We ran HSE06 ΔSCF on r2SCAN+rVV10 geometries on an O atom (bonded to 2 Si of the surface) of reacted H2O2 (split into H2O (with no bond to the surface) and O (on Si)) on Si(111), with one CH3 on each top Si atom (coverage 0.87 per nm²) (remark: other products may be lower) and found that its O 1s core-level binding energy (CLBE, from the surface's pre-adsorption vacuum level, aligned to one measured peak) is 534.76 eV. When the removal of one surface atom as RuF4(g) on initially unpassivated ruthenium (0001) surface with fluorine adsorbed to an areal density of 23.8 atoms/nm² (surface area of 0.76 nm² per cell) is calculated with rev-vdW-DF2//r2SCAN+rVV10 (remark: not checked against measurements; a rebuilt layer, which a real surface needn't reach; an upper bound), the removal energy at the easiest site found, with any ligands taken from the surface is 1.62 eV.